Calculated properties

compound; case; theory; remark; result
ClF₃ on clean Si₀.₅Ge₀.₅(100)-p(2×2) with buckled dimers; coverage 0.82 per nm², reacted: split into Cl (on Ge) and 3 × F (on Si), 3 Cl-F bonds opened; r²SCAN+rVV10; one random arrangement of the alloy; "net Bader charge of the original adsorbate species -3.17 e; change in vacuum level on adsorption 0.74 eV"
GeH₄ adsorbed on the clean Ta(110) surface; coverage 0.81 per nm², reacted: split into GeH (on Ta) and 3 × H (on Ta), 3 Ge-H bonds opened; r²SCAN+rVV10; -; "net Bader charge of the original adsorbate species -2.56 e; work function change upon adsorption -0.07 eV"
SiH₂I₂ adsorbed on the clean Ru(0001) surface; coverage 0.99 per nm², reacted: split into Si (on Ru), 2 × H (on Ru) and 2 × I (on Ru), 2 Si-H and 2 I-Si bonds opened; r²SCAN+rVV10; -; "net Bader charge of the original adsorbate species -0.29 e; work function change upon adsorption -0.63 eV"
F₂ on the TiN(111) surface passivated by 1 ML of oxygen in the next nitrogen lattice sites, a third of it O-H groups and the rest bare O; coverage 1.08 per nm², reacted: split into 2 × F (on Ti), 1 F-F bond opened; r²SCAN+rVV10; an idealized termination; "net Bader charge of the original adsorbate species -1.33 e; work function change upon adsorption 1.03 eV"
SiH₂Cl₂ adsorbed on the clean Pd(111) surface; coverage 0.95 per nm², reacted: split into SiCl2 (on Pd) and 2 × H (on Pd), 2 Si-H bonds opened; r²SCAN+rVV10; -; "net Bader charge of the original adsorbate species 0.53 e; work function change upon adsorption 0.11 eV"
adsorption of SiH₂I₂ on Ta-terminated θ-TaN(0001) (bare); coverage 1.12 per nm², reacted: split into SiH2 (on Ta) and 2 × I (on Ta), 2 I-Si bonds opened; r²SCAN+rVV10; the surface is metastable, as it has a lower form; "net Bader charge of the original adsorbate species -1.83 e; work function change upon adsorption -1.09 eV"
adsorbed XeF₂ on clean CoSi₂(111) with a Si–Co–Si triple layer as the outermost layer; coverage 0.91 per nm², reacted: split into Xe (unbound) and 2 × F (on Si), 2 Xe-F bonds opened; r²SCAN+rVV10; -; "net Bader charge of the original adsorbate species -1.73 e; work function change upon adsorption 0.12 eV"
F₂ on unpassivated MgO(100); coverage 0.71 per nm², reacted: split into 2 × F (on Mg), 1 F-F bond opened; r²SCAN+rVV10; -; "net Bader charge of the original adsorbate species -1.85 e; change in vacuum level on adsorption 0.55 eV"